Simulation summary

When Sillén-type BaBiO2Br in Cmcm is calculated with r2SCAN+rVV10, the mean atomic volume is 22.7 A^3/atom.